Calculated properties

[PBEsol on rescaled r²SCAN geometries] rhodium monosilicide (space group Pnma), interstitial B (B_i) diffusion (remark: not checked against measurements): activation energy for migration along [100] neglecting zero-point energy = 1.05 eV, energy barrier for [100] diffusion with zero-point vibrational energy from r2SCAN = 1.05 eV
[r²SCAN+rVV10] anatase cell of 8 TiO2 units in which yttrium replaces 2 of the titanium atoms and chlorine replaces 2 of the oxygen atoms, lowest arrangement found, stress-free, space group P-1 (remark: not checked against measurements; functionals give different forms of the anatase cell): ECoN(Ti) = 5.1, maximum displacement of titanium atoms from their ideal sites = 0.81 Å, maximum displacement of oxygen atoms from their ideal sites = 0.79 Å, maximum displacement of chlorine atoms from their ideal sites = 1.22 Å
[PBE0-D3(BJ)//ωB97X-D3(BJ)] gaseous AlEt3, name: triethylaluminium (remark: not checked against measurements; the ion is at best metastable): EA_ad = 0.12 eV, vertical detachment energy of the anion = 0.81 eV
[r²SCAN ΔSCF on HSE06 geometries] SiO2-on-silicon system with (110) substrate orientation, Si atom (bonded to 1 O at 1.65 Å and 3 Si at 2.35 to 2.39 Å; 1.0 Å into the Si from the interface) in a stack (remark: atoms' shifts narrowly missed their lab check; one small model of the interface; the frozen core made Si's shifts 12% too large in test molecules): Si 2p chemical shift from the average binding energy in the bulk-like region of the elemental Si = 0.83 eV
[r2SCAN] the Σ57 (774)[1-10] symmetric tilt grain boundary in bcc Mo (remark: this method missed its lab check): specific grain boundary energy = 2.201 J/m^2, excess volume per unit area = 0.25 Å
[HSE06] o-hafnium(IV) oxide (space group Pca2_1), O-site vacancy, charge +1, spin 1/2, on the O site with 3 Hf at a mean 2.10 Å, about C1 symmetry, nucleus: Hf with 7 O at 2.04 to 2.26 Å, 6.47 Å from the atom with the most spin (remark: hardly checked against measurements for such a metal; the electron may be partly the host's own; the orbital term is left out, and may be large; the isotropic part lacks core polarization): smallest-magnitude principal value of the ¹⁷⁷Hf hyperfine tensor = 14.6 MHz, ¹⁷⁷Hf principal hyperfine coupling constant (middle by magnitude) = 15.0 MHz, ¹⁷⁷Hf A-tensor eigenvalue of largest magnitude = 16.3 MHz
[r²SCAN+rVV10] H/Ge(001)-(2×1) with ε∥ = −3.0%, reaction H* + H* → H2(g) (recombinative desorption) with one atom from each of two neighbouring top atoms that aren't dimerised (GeH-H and GeH-H), 2.41 nm² cell: d(H–H) at the TS (bond formed) = 0.77 Å, transition-state interatomic distance of the Ge–H bond broken in the reaction, smaller of two values = 2.56 Å, transition-state interatomic distance of the Ge–H bond broken in the reaction, larger of two values = 2.56 Å, lower bound on the imaginary vibrational wavenumber of the transition state = 379 cm^-1
[LC-ωPBE-D3(BJ)/SMD//B3LYP-D4] Si-N bond breaking by H2O (H3PO4-assisted, aqueous, Si3N4 cluster model SiF3-NHSiH3), 3 further explicit waters, etchant at 1 mol/L, associative path (remark: this method missed its lab check): ΔG of adduct intermediate IM4 with respect to the separate reactants at 25 °C = -39.8 kJ/mol, relative Gibbs energy of transition state 5 (Si–O scission, 25 °C, separated reactants = 0) = 4.1 kJ/mol, Gibbs free energy of the fifth intermediate (adduct) relative to the separated reactants at 25 °C = -12.8 kJ/mol, free energy of the product complex with respect to the isolated reactants at 25 °C = -18.9 kJ/mol